DFT results

| formula | symmetry | system | experimental value | method | result |
|---|---|---|---|---|---|
| cubic indium zinc sulfide | - | - | density = 4.74 g/cm³ (spinel, prepared at 40 kbar and 670 K, quenched) | r²SCAN | density 4.67 g/cm³; energy above competing phases 0 meV/atom; cohesive energy 3.40 eV/atom |
| corundum-type indium sulphide | - | - | In2S3 (I41/amd): cohesive energy = 3.45 eV per atom (heats of formation); In2S3 (β, I41/amd): density = 4.63 g/cm³ (300 K) | r²SCAN+rVV10 | density 4.91 g/cm³; energy above competing phases 9 meV/atom; cohesive energy 3.65 eV/atom |
| Mg4Se3S | Pmm2 | - | - | r²SCAN+rVV10 | density 3.03 g/cm³; energy above competing phases 36 meV/atom; cohesive energy 3.80 eV/atom |
| CsAu2In2 | C2/m | - | - | r²SCAN | density 8.37 g/cm³; cohesive energy 2.79 eV/atom; states at Fermi level 0.38 per eV per atom |
| zircon-type gadolinium orthovanadate | - | - | density = 5.48 g/cm³ (zircon, single crystal) | r²SCAN+U | density 5.48 g/cm³; energy above competing phases -205 meV/atom |
| Bi2Sc5 | Cmcm | - | - | r²SCAN+rVV10 | density 6.26 g/cm³; energy above competing phases 17 meV/atom; cohesive energy 4.29 eV/atom; states at Fermi level 0.84 per eV per atom |
| InNb3O9 | P21/m | - | - | r²SCAN | density 5.70 g/cm³; energy above competing phases 63 meV/atom; cohesive energy 6.29 eV/atom |
| Y2N | R-3m | - | - | vdW-DF-cx | density 5.19 g/cm³; energy above competing phases 59 meV/atom; states at Fermi level 0.71 per eV per atom |
| InCdRbAs2 | P3m1 | no spin | - | r²SCAN+rVV10 | density 5.32 g/cm³; cohesive energy 2.67 eV/atom; states at Fermi level 0.022 per eV per atom |
| In2Ir2Sr | I4/mmm | - | - | r²SCAN+rVV10 | density 10.51 g/cm³; energy above competing phases 12 meV/atom; cohesive energy 4.88 eV/atom; states at Fermi level 0.39 per eV per atom |
| Rh6Sr2P5 | I4/mmm | - | - | r²SCAN | density 6.96 g/cm³; energy above competing phases 33 meV/atom; cohesive energy 5.10 eV/atom; states at Fermi level 0.40 per eV per atom |
| HgMg2Te3 | Cc | - | - | r²SCAN+rVV10 | density 5.17 g/cm³; energy above competing phases 12 meV/atom; cohesive energy 2.69 eV/atom |
| Hf4C3O | Cmmm | - | - | r²SCAN | density 12.94 g/cm³; energy above competing phases 25 meV/atom; cohesive energy 7.98 eV/atom; states at Fermi level 0.20 per eV per atom |
| TaZr4N4 | I4/m | - | - | r²SCAN+rVV10 | density 8.64 g/cm³; energy above competing phases 74 meV/atom; cohesive energy 7.45 eV/atom; states at Fermi level 0.28 per eV per atom |
| FeMoTa4 | P4/mmm | - | - | r²SCAN | density 14.80 g/cm³; energy above competing phases 17 meV/atom; cohesive energy 7.12 eV/atom; states at Fermi level 0.57 per eV per atom |
| AlSr3As3 | Cmce | - | AlSr3As3 (orthorhombic): density = 4.29 g/cm³ (200 K, from X-ray cell) | r²SCAN+rVV10 | density 4.29 g/cm³; energy above competing phases -41 meV/atom; cohesive energy 3.96 eV/atom |